Calculated properties

According to r2SCAN+rVV10, one NH3 molecule in non-crystalline TiSi2O6 (at rest in the lowest-energy site of one cell, centered 2.28 Å from the nearest atom of the pristine glass, shortest contact N–Si 1.95 Å) (remark: a learned potential made the glass) has a highest harmonic frequency from the guest-only partial Hessian of 3490 cm^-1, a 2nd largest harmonic wavenumber of the guest species with the host immobilized of 3480 cm^-1, a 3rd largest harmonic wavenumber of the guest species with the host immobilized of 3390 cm^-1, a 4th highest guest harmonic frequency in the frozen-host approximation of 1610 cm^-1, a 5th highest guest harmonic frequency in the frozen-host approximation of 1600 cm^-1 and a 6th highest guest harmonic frequency in the frozen-host approximation of 1360 cm^-1.
According to r2SCAN+rVV10, one Ar atom in non-crystalline Hf2Si2O5N2 (at rest in the lowest-energy site of one cell, centered 2.68 Å from the nearest atom of the pristine glass, shortest contact Ar–O 2.84 Å) (remark: a learned potential made the glass) has a highest harmonic frequency from the guest-only partial Hessian of 160 cm^-1, a 2nd largest harmonic wavenumber of the guest species with the host immobilized of 120 cm^-1 and a 3rd largest harmonic wavenumber of the guest species with the host immobilized of 80 cm^-1.
At the r2SCAN+rVV10 level, one triplet O2 molecule in amorphous Y2O3 (at one cell's lowest site, centred 1.03 Å from the nearest atom of the undisturbed glass, closest contact O to Y 2.47 Å, at rest) (remark: a learned potential made the glass; bonds of the glass change; the search can miss sites where the gas takes an electron or reacts; the gas is partly an ion, which semilocal DFT favours; some of the gas's spin passes to the glass; another electronic state may be lower) shows a highest harmonic frequency from the guest-only partial Hessian of 1260 cm^-1, a 2nd largest harmonic wavenumber of the guest species with the host immobilized of 310 cm^-1, a 3rd largest harmonic wavenumber of the guest species with the host immobilized of 270 cm^-1, a 4th highest guest harmonic frequency in the frozen-host approximation of 180 cm^-1, a 5th highest guest harmonic frequency in the frozen-host approximation of 140 cm^-1 and a 6th highest guest harmonic frequency in the frozen-host approximation of 100 cm^-1.
At the r2SCAN+rVV10 level, one He atom in non-crystalline GeSe2 (at one cell's bottleneck, in a ring of 10 Ge and 10 Se atoms, centred 2.5 Å from the nearest atom of the undisturbed glass, closest contact He to Se 2.70 Å, at the transition state) (remark: a learned potential made the glass) shows a highest harmonic frequency from the guest-only partial Hessian of 340 cm^-1 and a 2nd largest harmonic wavenumber of the guest species with the host immobilized of 180 cm^-1.
According to r2SCAN+rVV10, one H2O molecule in non-crystalline Y2Si2O7 (at rest in the lowest-energy site of one cell, centered 2.55 Å from the nearest atom of the pristine glass, shortest contact H–O 1.66 Å) (remark: a learned potential made the glass; for the intact gas, which may also react with the glass) has a 7th highest guest harmonic frequency in the frozen-host approximation of 340 cm^-1, a 8th highest guest harmonic frequency in the frozen-host approximation of 300 cm^-1 and a 9th highest guest harmonic frequency in the frozen-host approximation of 220 cm^-1.
At the r2SCAN+rVV10 level, one triplet O2 molecule in amorphous Al2O3 (at one cell's lowest site, centred 2.47 Å from the nearest atom of the undisturbed glass, closest contact O to Al 2.40 Å, at rest) (remark: a learned potential made the glass; the search can miss sites where the gas takes an electron or reacts) shows a highest harmonic frequency from the guest-only partial Hessian of 1560 cm^-1, a 2nd largest harmonic wavenumber of the guest species with the host immobilized of 290 cm^-1, a 3rd largest harmonic wavenumber of the guest species with the host immobilized of 240 cm^-1, a 4th highest guest harmonic frequency in the frozen-host approximation of 210 cm^-1, a 5th highest guest harmonic frequency in the frozen-host approximation of 170 cm^-1 and a 6th highest guest harmonic frequency in the frozen-host approximation of 110 cm^-1.
According to r2SCAN+rVV10, one N2 molecule in amorphous Na2Si2O5 (at one cell's bottleneck, in a ring of 4 Na, 3 Si and 7 O atoms, centred 1.28 Å from the nearest atom of the undisturbed glass, closest contact N to Na 2.48 Å, at the transition state) (remark: a learned potential made the glass; bonds of the glass change; a lower path may be missing) has a highest harmonic frequency from the guest-only partial Hessian of 2470 cm^-1, a 2nd largest harmonic wavenumber of the guest species with the host immobilized of 280 cm^-1, a 3rd largest harmonic wavenumber of the guest species with the host immobilized of 250 cm^-1, a 4th highest guest harmonic frequency in the frozen-host approximation of 210 cm^-1 and a 5th highest guest harmonic frequency in the frozen-host approximation of 140 cm^-1.
At the r2SCAN+rVV10 level, one CO2 molecule in amorphous As2Se3 (at one cell's bottleneck, centred 2.23 Å from the nearest atom of the undisturbed glass, closest contact C to As 2.92 Å, at the transition state) (remark: a learned potential made the glass; a lower path may be missing) shows a 7th highest guest harmonic frequency in the frozen-host approximation of 120 cm^-1 and a 8th highest guest harmonic frequency in the frozen-host approximation of 110 cm^-1.
According to r2SCAN+rVV10, one N2 molecule in non-crystalline Zr2Al2O7 (at one cell's bottleneck, in a ring of 3 Al, 2 Zr and 5 O atoms, centred 1.27 Å from the nearest atom of the undisturbed glass, closest contact N to O 2.07 Å, at the transition state) (remark: a learned potential made the glass; bonds of the glass change; for the intact gas, which may also react with the glass; the gas is partly an ion, which semilocal DFT favours; one of the path's saddles is unconfirmed, so the barrier may be too low; a lower path may be missing) has a highest harmonic frequency from the guest-only partial Hessian of 2240 cm^-1, a 2nd largest harmonic wavenumber of the guest species with the host immobilized of 410 cm^-1, a 3rd largest harmonic wavenumber of the guest species with the host immobilized of 380 cm^-1, a 4th highest guest harmonic frequency in the frozen-host approximation of 310 cm^-1 and a 5th highest guest harmonic frequency in the frozen-host approximation of 250 cm^-1.
According to r2SCAN+rVV10, one Kr atom in non-crystalline MgAl2O4 (at one cell's bottleneck, in a ring of 4 Al, 1 Mg and 5 O atoms, centred 1.98 Å from the nearest atom of the undisturbed glass, closest contact Kr to O 2.49 Å, at the transition state) (remark: a learned potential made the glass; bonds of the glass change; a lower path may be missing) has a highest harmonic frequency from the guest-only partial Hessian of 250 cm^-1 and a 2nd largest harmonic wavenumber of the guest species with the host immobilized of 230 cm^-1.
According to r2SCAN+rVV10, one H2 molecule in non-crystalline ZrSiO4 (at one cell's bottleneck, in a ring of 3 Zr, 3 Si and 6 O atoms, centred 1.27 Å from the nearest atom of the undisturbed glass, closest contact H to O 1.94 Å, at the transition state) (remark: a learned potential made the glass; bonds of the glass change) has a highest harmonic frequency from the guest-only partial Hessian of 4290 cm^-1, a 2nd largest harmonic wavenumber of the guest species with the host immobilized of 830 cm^-1, a 3rd largest harmonic wavenumber of the guest species with the host immobilized of 620 cm^-1, a 4th highest guest harmonic frequency in the frozen-host approximation of 510 cm^-1 and a 5th highest guest harmonic frequency in the frozen-host approximation of 340 cm^-1.
At the r2SCAN+rVV10 level, one Ne atom in non-crystalline MgSiO3 (at one cell's bottleneck, in a ring of 1 Mg, 4 Si and 5 O atoms, centred 1.77 Å from the nearest atom of the undisturbed glass, closest contact Ne to O 2.28 Å, at the transition state) (remark: a learned potential made the glass) shows a highest harmonic frequency from the guest-only partial Hessian of 410 cm^-1 and a 2nd largest harmonic wavenumber of the guest species with the host immobilized of 300 cm^-1.
At the r2SCAN+rVV10 level, one NO molecule in Si40C44H60 model of a-SiC:H at 42 at% H (transition state with closest guest–host pair N···H at 1.84 Å, in one cell's bottleneck centred 1.84 Å from the nearest atom of the glass without the guest) (remark: the glass is a bond-switching model; the search can miss sites where the gas takes an electron or reacts; for the intact gas, which may also react with the glass) shows a highest harmonic frequency from the guest-only partial Hessian of 1800 cm^-1, a 2nd largest harmonic wavenumber of the guest species with the host immobilized of 390 cm^-1, a 3rd largest harmonic wavenumber of the guest species with the host immobilized of 290 cm^-1, a 4th highest guest harmonic frequency in the frozen-host approximation of 180 cm^-1 and a 5th highest guest harmonic frequency in the frozen-host approximation of 170 cm^-1.
At the r2SCAN+rVV10 level, one He atom in non-crystalline CaMgSi2O6 (at rest in the lowest-energy site of one cell, centered 2.9 Å from the nearest atom of the pristine glass, shortest contact He–O 2.91 Å) (remark: a learned potential made the glass) shows a highest harmonic frequency from the guest-only partial Hessian of 140 cm^-1 and a 2nd largest harmonic wavenumber of the guest species with the host immobilized of 80 cm^-1.
At the r2SCAN+rVV10 level, one N2 molecule in non-crystalline Al3O3N (at rest in the lowest-energy site of one cell, centered 2.11 Å from the nearest atom of the pristine glass, shortest contact N–Al 2.33 Å) (remark: a learned potential made the glass; for the intact gas, which may also react with the glass) shows a highest harmonic frequency from the guest-only partial Hessian of 2380 cm^-1, a 2nd largest harmonic wavenumber of the guest species with the host immobilized of 400 cm^-1, a 3rd largest harmonic wavenumber of the guest species with the host immobilized of 380 cm^-1, a 4th highest guest harmonic frequency in the frozen-host approximation of 300 cm^-1, a 5th highest guest harmonic frequency in the frozen-host approximation of 220 cm^-1 and a 6th highest guest harmonic frequency in the frozen-host approximation of 130 cm^-1.